First-principles data

P63/mmc Ta4AlC3(0001) on P63/mmc BN(0001)
functional: r²SCAN+rVV10
remark: this method failed a lab check: work of separation
work of separation: 0.65 J/m2

Fm-3m ZrN (100)/Cmcm ZrSi (111) interface
functional: r²SCAN+rVV10
work of separation: 2.14 J/m2
shortest distance across the interface: 2.41 Å
contact potential: -2.04 eV